compound	symmetry	system	functional	remark	result
TiNiSi4	C2/m	neutral Ni-on-Si antisite (next to 1 Ni, 3 Si and 3 Ti), 36-atom cell	DFT (r2SCAN)	-	mean outward NN displacement Δr around the defect -0.044 Å; maximum host-atom displacement Δr_max 0.119 Å
(010) NiScLaS3 surface	No. 11	slab thickness = 5.6 Å	DFT (r2SCAN)	-	electron affinity χ 3.69 eV
1T-TiS2	No. 164	-	r2SCAN+D3(BJ)	-	frequency of the highest optical mode at Γ in the computed cell 383.1 1/cm
MoNb2Ti3Si2	No. 5	-	DFT (PBEsol)	-	heat of formation -0.49 eV per atom
Cu3Au-type Pt3V	-	Ag_Pt, 1 of 24 replaced	PET-OMat-S (machine-learned potential)	-	substitution energy 1.16 eV
Cu5SnAs	P4/mmm	Pb substituting for As, 1 in 4	DFT (r2SCAN)	-	average DOS within approximately ±0.4 eV of the Fermi level 0.290 states/eV per atom
Al2GaInSb4	No. 38	Zn_Ga (site 2 of 2), 1 of 4 replaced	hybrid DFT (HSE06)	-	calculated widest gap in the density of states around E_F 0.982 eV; calculated energy gap between occupied and unoccupied states 0.000 eV
HgNa2K2As2	No. 166	-	DFT (r2SCAN)	-	cell volume per atom 33.4 A^3/atom
ZrTeS4	No. 10	isolated sheet, 4-layer-thick film	r2SCAN+D3(BJ)	-	ionization potential (IP) 6.09 eV
(100) CuIrBa surface	No. 12	slab thickness = 15.9 Å	MS1	doubtful: it includes the strain energy of another functional's geometry	surface formation energy 0.53 J m⁻²
NiIrCr	-	(010) thin film, ca. 8 Å thick, in the ordered crystal's own setting, outermost Cr sites occupied by V	DFT (PBEsol)	-	average DOS within approximately ±0.2 eV of the Fermi level 1.034 states/eV per atom
GaNi4Pt4	-	(100) thin film, ~8 Å thick, indexed on the ordered crystal's axes	hybrid DFT (HSE06)	doubtful	E_vac − E_F 4.42 eV
Al2CuIr	No. 225	Cu_Al^{×}, calculated in a cell of 32 atoms	optB88-vdW	-	average DOS within approximately ±0.4 eV of the Fermi level 0.354 states/eV per atom
Rh4Sc3YTe4	No. 215	-	MACE-MPA-0+D3(BJ) (machine-learned potential)	-	cell volume per atom 20.7 A^3/atom
Ir4BaGe6	No. 121	Vac_Ir^{×}, calculated in a cell of 33 atoms	hybrid DFT (HSE06)	-	average DOS within approximately ±0.4 eV of the Fermi level 0.213 states/eV per atom
Sc2V2O7	C2/m	-	DFT (r2SCAN)	-	net magnetic moment μ 0.18 μB/atom
In2Al3P3Sb2	No. 44	-	evGW0@r2SCAN	-	calculated band gap 1.71 eV
Sr2SiGeF2	No. 8	-	hybrid DFT (HSE06)	-	SrGeF–SrSiF mixing energy (R-3m endmembers as reference) 4.498 meV per atom
VNbGe2Sb2	No. 99	Sb_V^{×}, 24-atom host supercell, chemical potentials taken from the elemental phases	MS-B86bl	doubtful: it includes the strain energy of another functional's geometry	ΔE_f 4.23 eV
Al2GaInN4	No. 121	Vac_Ga^{×}, calculated in a cell of 32 atoms	DFT-LDA	-	net spin magnetic moment per cell 3 μB; highest spin moment of any atom 0.703 μB
(110) V2Sc surface	No. 139	slab thickness = 4.5 Å	DFT-LDA	-	E_vac − E_F 2.85 eV
MoZrO4	No. 65	Vac_Zr^{×}, calculated in a cell of 24 atoms	DFT (PBEsol)	-	average DOS within approximately ±0.4 eV of the Fermi level 0.254 states/eV per atom; spin polarization around the Fermi energy 44.64 %; net spin magnetic moment per cell 3.975 μB; highest spin moment of any atom 0.624 μB
BiTe2	No. 12	isolated sheet, 3-layer-thick film	r2SCAN+rVV10	-	ionization potential (IP) 4.64 eV
RhOsBa2O6	No. 148	-	DFT (r2SCAN)	-	crystal density 8.353 g/cc; ⟨d_NN⟩ 2.134 Å; a 5.732 Å; unit cell dimension c 13.91 Å; average distance from Ba to its 9 nearest neighbors 2.800 Å